Computed values

PBEsol predicts that a 2D slab of copper(III) fluoride has an EA of 8.48 eV.